First-principles data

According to binary-encounter-Bethe (BEB) theory on Hartree-Fock orbitals with an ωB97M-V threshold, gaseous SnF4(SMe2) (name: (dimethyl sulfide)tetrafluorotin) (remark: this method missed its lab check) has a maximum total electron-impact ionization cross section of 14.2 Å².
According to binary-encounter-Bethe (BEB) theory on G0W0 levels//ωB97X-D3(BJ), gaseous ZrF4(C2H4) (name: (ethylene)tetrafluorozirconium) (remark: not checked against measurements) has a maximum total electron-impact ionization cross section of 13.4 Å² and an electron energy at the peak of the ionisation cross section of 100 eV.
According to binary-encounter-Bethe (BEB) theory on G0W0 levels//ωB97X-D3(BJ), gaseous AuCl(N2) (name: chloro(dinitrogen)gold) (remark: not checked against measurements) has a maximum total electron-impact ionization cross section of 12.8 Å² and an electron energy at the peak of the ionisation cross section of 78 eV.
At the binary-encounter-Bethe (BEB) theory on Hartree-Fock orbitals with an ωB97M-V threshold level, gaseous Si(NCO)4 (name: tetrakis(isocyanato)silane) (remark: this method missed its lab check) shows a maximum total electron-impact ionization cross section of 17.4 Å².
At the binary-encounter-Bethe (BEB) theory on G0W0 levels//ωB97X-D3(BJ) level, gaseous TeO2Br2 (name: dibromodioxotellurium) (remark: this method missed its lab check) shows a maximum total electron-impact ionization cross section of 14.6 Å².
At the binary-encounter-Bethe (BEB) theory on Hartree-Fock orbitals with an ωB97M-V threshold level, gaseous AlMe2(GeH3) (name: (germyl)dimethylaluminium) (remark: this method missed its lab check) shows a maximum total electron-impact ionization cross section of 14.0 Å².
According to binary-encounter-Bethe (BEB) theory on G0W0 levels//ωB97X-D3(BJ), gaseous RuO2(OH)2 (name: dihydroxodioxoruthenium) (remark: not checked against measurements) has a maximum total electron-impact ionization cross section of 11.8 Å² and an electron energy at the peak of the ionisation cross section of 95 eV.
At the binary-encounter-Bethe (BEB) theory on G0W0 levels//ωB97X-D3(BJ) level, gaseous Zr(OMe)4 (name: tetramethoxozirconium) (remark: not checked against measurements) shows a maximum total electron-impact ionization cross section of 24.6 Å² and an electron energy at the peak of the ionisation cross section of 81 eV.
At the binary-encounter-Bethe (BEB) theory on Hartree-Fock orbitals with an ωB97M-V threshold level, gaseous TiPh(OMe)3 (name: trimethoxo(phenyl)titanium) (remark: not checked against measurements) shows a maximum total electron-impact ionization cross section of 28.5 Å² and an electron energy at the peak of the ionisation cross section of 80 eV.
According to binary-encounter-Bethe (BEB) theory on Hartree-Fock orbitals with an ωB97M-V threshold, gaseous SnBrI3 (name: bromotriiodotin) (remark: this method missed its lab check) has a maximum total electron-impact ionization cross section of 22.1 Å².
According to binary-encounter-Bethe (BEB) theory on G0W0 levels//ωB97X-D3(BJ), gaseous CaMe (name: methylcalcium) (remark: this method missed its lab check) has a maximum total electron-impact ionization cross section of 9.18 Å².
At the binary-encounter-Bethe (BEB) theory on G0W0 levels//ωB97X-D3(BJ) level, gaseous SiMeI (name: iodo(methyl)silicon) (remark: this method missed its lab check) shows a maximum total electron-impact ionization cross section of 12.8 Å².
At the binary-encounter-Bethe (BEB) theory on G0W0 levels//ωB97X-D3(BJ) level, gaseous Nb(NtBu)Br2 (name: dibromo(tert-butylimido)niobium) (remark: not checked against measurements) shows a maximum total electron-impact ionization cross section of 27.2 Å² and an electron energy at the peak of the ionisation cross section of 68 eV.
According to binary-encounter-Bethe (BEB) theory on G0W0 levels//ωB97X-D3(BJ), gaseous Rh(Me-amd)(CO) (name: carbonyl(N,N'-dimethylacetamidinato)rhodium) (remark: not checked against measurements) has a maximum total electron-impact ionization cross section of 26.7 Å² and an electron energy at the peak of the ionisation cross section of 76 eV.
According to binary-encounter-Bethe (BEB) theory on Hartree-Fock orbitals with an ωB97M-V threshold, gaseous YPhCl2 (name: dichloro(phenyl)yttrium) (remark: not checked against measurements) has a maximum total electron-impact ionization cross section of 22.6 Å² and an electron energy at the peak of the ionisation cross section of 72 eV.
At the binary-encounter-Bethe (BEB) theory on Hartree-Fock orbitals with an ωB97M-V threshold level, gaseous B(NH2)3 (name: triaminoborane) (remark: this method missed its lab check) shows a maximum total electron-impact ionization cross section of 9.76 Å².
At the binary-encounter-Bethe (BEB) theory on G0W0 levels//ωB97X-D3(BJ) level, gaseous tBuCl (name: tert-butyl chloride) (remark: this method missed its lab check) shows a maximum total electron-impact ionization cross section of 15.0 Å².
According to binary-encounter-Bethe (BEB) theory on Hartree-Fock orbitals with an ωB97M-V threshold, gaseous SnFBr2 (name: dibromofluorotin) (remark: this method missed its lab check) has a maximum total electron-impact ionization cross section of 11.6 Å².
According to binary-encounter-Bethe (BEB) theory on Hartree-Fock orbitals with an ωB97M-V threshold, gaseous AlH(OMe) (name: hydrido(methoxo)aluminium) (remark: this method missed its lab check) has a maximum total electron-impact ionization cross section of 7.89 Å².
According to binary-encounter-Bethe (BEB) theory on Hartree-Fock orbitals with an ωB97M-V threshold, gaseous P(O)H2 (name: dihydridooxophosphorus) (remark: this method missed its lab check) has a maximum total electron-impact ionization cross section of 5.15 Å².
At the binary-encounter-Bethe (BEB) theory on G0W0 levels//ωB97X-D3(BJ) level, gaseous Ta(OEt)5 (name: pentaethoxotantalum) (remark: not checked against measurements) shows a maximum total electron-impact ionization cross section of 43.9 Å² and an electron energy at the peak of the ionisation cross section of 78 eV.
At the binary-encounter-Bethe (BEB) theory on G0W0 levels//ωB97X-D3(BJ) level, gaseous AlMeBr2 (name: dibromo(methyl)aluminium) (remark: this method missed its lab check) shows a maximum total electron-impact ionization cross section of 14.5 Å².
At the binary-encounter-Bethe (BEB) theory on G0W0 levels//ωB97X-D3(BJ) level, gaseous Ni(NMe2)2 (name: bis(dimethylamido)nickel) (remark: not checked against measurements; a ground state's spin is unsure) shows a maximum total electron-impact ionization cross section of 21.4 Å² and an electron energy at the peak of the ionisation cross section of 80 eV.
At the binary-encounter-Bethe (BEB) theory on G0W0 levels//ωB97X-D3(BJ) level, gaseous IrF2(OH) (name: difluoro(hydroxo)iridium) (remark: not checked against measurements) shows a maximum total electron-impact ionization cross section of 10.2 Å² and an electron energy at the peak of the ionisation cross section of 96 eV.
At the binary-encounter-Bethe (BEB) theory on G0W0 levels//ωB97X-D3(BJ) level, gaseous ZrCpBr2 (name: dibromo(cyclopentadienyl)zirconium) (remark: not checked against measurements) shows a maximum total electron-impact ionization cross section of 25.3 Å² and an electron energy at the peak of the ionisation cross section of 66 eV.
At the binary-encounter-Bethe (BEB) theory on G0W0 levels//ωB97X-D3(BJ) level, gaseous LaCl3 (name: lanthanum trichloride) (remark: not checked against measurements) shows a maximum total electron-impact ionization cross section of 15.9 Å² and an electron energy at the peak of the ionisation cross section of 66 eV.
At the binary-encounter-Bethe (BEB) theory on G0W0 levels//ωB97X-D3(BJ) level, gaseous Al(iPr) (name: isopropylaluminium) (remark: this method missed its lab check) shows a maximum total electron-impact ionization cross section of 13.2 Å².
At the binary-encounter-Bethe (BEB) theory on G0W0 levels//ωB97X-D3(BJ) level, gaseous PdBr (name: palladium monobromide) (remark: not checked against measurements) shows a maximum total electron-impact ionization cross section of 11.2 Å² and an electron energy at the peak of the ionisation cross section of 68 eV.
According to binary-encounter-Bethe (BEB) theory on Hartree-Fock orbitals with an ωB97M-V threshold, gaseous GaH(NH3) (name: amminehydridogallium) (remark: this method missed its lab check) has a maximum total electron-impact ionization cross section of 7.46 Å².
According to binary-encounter-Bethe (BEB) theory on G0W0 levels//ωB97X-D3(BJ), gaseous Si(NH2)(OMe)3 (name: aminotrimethoxysilane) (remark: this method missed its lab check) has a maximum total electron-impact ionization cross section of 19.8 Å².
According to binary-encounter-Bethe (BEB) theory on Hartree-Fock orbitals with an ωB97M-V threshold, gaseous PdCl2(tmeda) (name: dichloro(tetramethylethylenediamine)palladium) (remark: not checked against measurements; its ionization threshold is unsure) has a maximum total electron-impact ionization cross section of 30.9 Å² and an electron energy at the peak of the ionisation cross section of 77 eV.
At the binary-encounter-Bethe (BEB) theory on Hartree-Fock orbitals with an ωB97M-V threshold level, gaseous GeCl(NMe2) (name: chloro(dimethylamido)germanium) (remark: this method missed its lab check) shows a maximum total electron-impact ionization cross section of 14.3 Å².